Within DFT (LDA), a ZrSe2-supported SnSSe layer (Se-Sn-S bottom to top) in the registry halfway between AbC AbC and AbC BcA (sites lettered from the bottom, anions in capitals, strained to a common lattice) (remark: not checked against measurements; rough, as the gap is nearly or fully closed) is found to have a relative energy with respect to AbC AbC stacking of 29.99 meV per unit cell, an interlayer distance between facing atomic planes of 2.977 Å and an electrostatic potential step Δφ across the slab (vacuum above minus below) of -281.5 mV.
parallel CdI2-type ZnBr2-on-PtSe2 bilayer, AbC BcA stacked (sites lettered from the bottom, anions in capitals, strained to a common lattice) was studied in DFT (LDA) (remark: not checked against measurements), where its relative energy with respect to AbC AbC stacking equals -4.05 meV per unit cell, its interlayer distance between facing atomic planes equals 3.036 Å, its electrostatic potential step Δφ across the slab (vacuum above minus below) equals 196.8 mV, its interlayer shear mode (SM) frequency for rigid layers equals 15.1 1/cm and its rigid-layer LBM frequency equals 28.5 1/cm.
a ZrSSe (Se-Zr-S from the bottom) on SnS2 bilayer in AbC BcA stacking (sites lettered from the bottom, anions in capitals, strained to a common lattice) was studied in rev-vdW-DF2 (remark: not checked against measurements; sensitive to the choice of valence shells), where its relative energy with respect to AbC AbC stacking equals 20.75 meV per unit cell and its interlayer distance between facing atomic planes equals 3.048 Å.
a HfSe2-supported HfSSe layer (S-Hf-Se bottom to top) in the registry halfway between AbC AbC and AbC BcA (sites lettered from the bottom, anions in capitals, strained to a common lattice) was studied in r2SCAN+rVV10 (remark: not checked against measurements), where its relative energy with respect to AbC AbC stacking equals 24.14 meV per unit cell, its interlayer distance between facing atomic planes equals 3.230 Å and its electrostatic potential step Δφ across the slab (vacuum above minus below) equals -65.6 mV.
a bilayer of SnSSe (Se-Sn-S from the bottom) on SnS2 in AbC BcA stacking (sites lettered from the bottom, anions in capitals, strained to a common lattice) was studied in DFT (LDA) (remark: not checked against measurements), where its relative energy with respect to AbC AbC stacking equals 27.06 meV per unit cell, its interlayer distance between facing atomic planes equals 2.960 Å, its electrostatic potential step Δφ across the slab (vacuum above minus below) equals -247.2 mV, its interlayer shear mode (SM) frequency for rigid layers equals 16.0 1/cm and its rigid-layer LBM frequency equals 30.8 1/cm.
the AbC CaB stacking of parallel MgCl2 on ZrS2 (sites lettered from the bottom, anions in capitals, strained to a common lattice) was studied in optB86b-vdW (remark: not checked against measurements), where its relative energy with respect to AbC AbC stacking equals 58.95 meV per unit cell, its interlayer distance between facing atomic planes equals 3.575 Å and its electrostatic potential step Δφ across the slab (vacuum above minus below) equals 119.5 mV.
Within HSE06-D3(BJ) on r2SCAN+rVV10 geometries, the bilayer with ZrSe2 below and ZrSSe above, AbC CaB stacking, ZrSSe layered S-Zr-Se from the bottom (sites lettered from the bottom, anions in capitals, strained to a common lattice) (remark: not checked against measurements; sensitive to the layer spacing, which this method didn't relax) is found to have a relative energy with respect to AbC AbC stacking of 128.78 meV per unit cell.